Computed values

1. ZrPtPd2 (space group P4/mmm): r²SCAN (remark: doubtful: the average over energy may be far from the value at the Fermi level itself, and can even change the other way) electronic DOS in a window of about ±0.4 eV centered on the Fermi energy 0.457 states/eV per atom
2. RaSrS2 (space group R-3m, rhombohedral), P-on-S substitution (PS), on 1 of 14 sublattice sites: MVS net spin magnetisation per cell 0.994 μB, max. atomic spin moment ms 0.330 μB
3. Sc6InN7 (space group I4/mmm): GGA-PBEsol elastic constant C33 380.4 GPa, elastic constant C44 153.5 GPa, ν (Hill average) 0.208
4. WRhPt (space group I4mm, tetragonal): r²SCAN formation enthalpy -0.24 eV per atom
5. Sc6Zn5Si (space group Cmmm): MACE-MPA-0 (machine-learned potential) average volume per atom 18.3 A^3/atom
6. CaZn (space group Pm-3m, cubic): GGA-PBEsol electronic DOS in a window of about ±0.2 eV centered on the Fermi energy 0.662 states/eV per atom, mean magnitude of the group velocity on the Fermi surface 6.169 10⁵ m/s
7. TiAl3, slab cut parallel to the (111) plane, ≈11 Å thick, Al → Co substitution at the outermost Al sites: HSE electronic DOS in a window of about ±0.2 eV centered on the Fermi energy 0.454 states/eV per atom
8. Y3Al2S6 (space group C2/m, monoclinic): r²SCAN crystallographic density Dx 3.792 g/cm3, mean nearest-neighbor separation 2.521 Å, unit-cell edge length a 6.353 Å, b lattice parameter 11.24 Å, c-axis length 6.603 Å, β (conventional cell) 107.7 °
9. PdAu2 (10-11) surface (space group R-3m, rhombohedral), thickness t = 6.1 Å: r²SCAN surface energy per unit area 1.36 J m⁻²
10. BaCaGeS4 (space group P21/m, monoclinic), N-on-S substitution (NS) (site 1 of 3), on 1 of 16 sublattice sites: HSE unit-cell edge length a 6.607 Å, b lattice parameter 6.835 Å, c-axis length 8.284 Å, mean dopant–nearest-neighbour distance 1.840 Å, per-atom volume change ΔV/V0 -0.917 %
11. BaMgAu2Cd (space group C2): SevenNet-l3i5 (machine-learned potential) average volume per atom 26.5 A^3/atom
12. Mg2GeO4 (space group P-3m1, trigonal): r²SCAN formation enthalpy -2.50 eV per atom
13. Sb4As2SeS2 (space group C2/m): GGA-PBEsol mean interatomic distance between selenium and its 5 nearest neighbouring atoms 2.946 Å, mean interatomic distance between sulfur and its 5 nearest neighbouring atoms 2.879 Å
14. Ba3Zn4Ge2 (space group C2/m, monoclinic), neutral Ba vacancy (VBa) (site 2 of 2), vs. pure elements, 27 atoms/cell: r2SCAN+SOC (remark: doubtful: it includes the strain energy of another functional's geometry) defect formation energy 2.83 eV
15. YCuO3 (space group Pbcm), (010) surface, 6.1 Å film: MACE-MPA-0 (machine-learned potential) surface energy per unit area 1.06 J m⁻²
16. CuAlTe2 (space group I-42d), Au substituting for Al, 1 in 10: r²SCAN (remark: doubtful) substitution energy E_sub 1.67 eV